First-principles data

MoSmO$_{4}$F (P2$_{1}$/c, #14) / r2SCAN meta-GGA / density: 5.30 g/cm³ / energy above competing phases: 1 meV/atom
InYCa (P6$_{3}$/mmc, #194) / r2SCAN meta-GGA / magnetic moment: 0.00 μB/atom